Q: What does PET-MAD-S 1.6 (machine-learned potential) give for monoclinic ordered Pd$_3$Se$_{0.5}$S$_{0.5}$ (C2/m, no. 12) (m/n superlattice, m = 2, n = 2)?
A: The formation energy from the elements is -0.23 eV/atom.

Task: estimate the DFT (PBEsol) result for NaScS2 (P3m1).
Answer: harmonic average of the effective mass of holes over crystal directions 0.495 m₀ and median of the optical transition energies 4.921 eV

Task: estimate the SevenNet-0 (machine-learned potential) result for rhombohedral ordered Ta$_{1.5}$Nb$_{1.5}$Zn (R32, no. 155) (m/n superlattice, m = 1, n = 1).
Answer: θ$_D$^el 225.8 K

Task: estimate the hybrid DFT (HSE06) result for tetragonal ordered Cd$_{0.5}$Hg$_{0.5}$Se (P4/nmm, no. 129) (m/n superlattice, m = 2, n = 2).
Answer: average DOS within approximately ±0.4 eV of the Fermi level 0.277 states/eV per atom

Task: estimate the hybrid DFT (HSE06) result for tetragonal LuLaBaO$_2$ (P4/mmm, no. 123) (m/n superlattice, m = 1, n = 1).
Answer: calculated band gap 0.00 eV

Q: What does PET-OMat-S (machine-learned potential) give for hexagonal Nb$_2$PB (P6$_3$/mmc, no. 194)?
A: The bulk modulus B is 194 GPa.

Q: What does PET-MAD-S 1.6+D3(BJ) (machine-learned potential) give for trigonal SnSeS (P3m1, no. 156) (m/n superlattice, m = 2, n = 2)?
A: The V/N is 24.4 Å^3/atom.

Task: estimate the PET-OMat-S (machine-learned potential) result for cubic AlFe$_2$Hf (Fm-3m, no. 225).
Answer: V/N 13.5 Å^3/atom

Task: estimate the DFT (r2SCAN) result for orthorhombic MgCd$_2$Se$_2$Te (Imm2, no. 44).
Answer: harmonic average of the effective mass of holes over crystal directions 0.335 m₀

Q: What does DFT (r2SCAN) give for trigonal CdMnCs$_2$Br$_6$ (P-3m1, no. 164) (m/n superlattice, m = 1, n = 1)?
A: The magnetization M is 0.50 μ_B/atom.

Task: estimate the PET-OMat-S (machine-learned potential) result for tetragonal ZnAu$_2$Ni (P4/mmm, no. 123).
Answer: Voigt–Reuss–Hill shear modulus 39.99 GPa, Young's modulus (Voigt–Reuss–Hill average) 109.6 GPa, elastic tensor component C$_{11}$ 190.9 GPa, elastic tensor component C$_{12}$ 107.6 GPa, elastic tensor component C$_{13}$ 127.6 GPa and elastic tensor component C$_{33}$ 161.4 GPa

Q: What does DFT (PBEsol) give for SrLiCuO2 (P-4m2) (2 + 2 superlattice)?
A: The m$_e$* is 0.39 m₀.